Calculated properties

crystal  space group  theory  remark  volume [Å³ per atom]
Pb$_{3}$SSe$_{2}$  C2/m  DFT-PBEsol  doubtful: it relaxed to a cell whose proportions differ from the given one's by over 8%  27.5